{"formula": "AuSeCl7", "sg": "P21/c", "case": "197Au Mössbauer spectrum", "xc": "r2SCAN+rVV10", "Au quadrupole splitting [mm/s]": -0.29, "gold electric field gradient (V_zz) [×10²¹ V/m²]": -2.40, "EFG asymmetry parameter η at the Au site": 0.90}
{"formula": "WO₃", "sg": "P2₁/c", "case": "point defect Gd(W), in the growth that favours it most", "xc": "r2SCAN with HSE06 band edges", "formation energy E_f of the defect with charge -3 for a Fermi level at the top of the valence band [eV]": 10.03}
{"formula": "MgGeP₂(101) with an AgGaS₂(101) overlayer, lattice match 2", "xc": "r2SCAN+rVV10 with HSE06 band edges", "remark": "this method missed its lab check", "conduction-band edge of AgGaS₂ above that of MgGeP₂ [eV]": -0.26}
{"formula": "TiCoRhGe", "sg": "F4̄3m", "xc": "r2SCAN meta-GGA", "T_Curie [K]": 220, "mean-field critical temperature [K]": 248, "Curie–Weiss temperature [K]": 248, "spin-wave bandwidth [meV]": 73, "spin-wave stiffness [meV Å²]": 313, "micromagnetic exchange stiffness [pJ/m]": 4.7}
{"formula": "CrTiS₄", "sg": "C2/m", "xc": "r2SCAN + spin-orbit coupling", "orbital contribution to the Cr magnetic moment with spins oriented along [0.72 0 1] [μB]": -0.024, "Cr orbital moment for magnetization along the b axis [μB]": -0.018}
{"formula": "RaHg₄F₁₂", "sg": "Im3̄m", "xc": "r2SCAN meta-GGA", "absorptance averaged over the solar spectrum in the opaque limit [%]": 56, "light transmittance τ_v of a 10 nm layer [%]": 97}
{"formula": "Pr₅Ir₄Sn₁₀", "sg": "P4/mbm", "xc": "r2SCAN meta-GGA", "iridium electric field gradient (V_zz) [×10²¹ V/m²]": 8.49, "EFG asymmetry parameter η at the Ir site": 0.71, "abs(C_Q) for Ir [MHz]": 168, "highest Ir NQR frequency [MHz]": 90.5}
{"formula": "Y₃IrO₆", "sg": "R3̄", "case": "point defect Hf(Y), in the growth that favours it most", "xc": "r2SCAN with HSE06 band edges", "remark": "further charges may be stable", "formation energy E_f of the defect with charge +1 for a Fermi level at the top of the valence band [eV]": 0.24}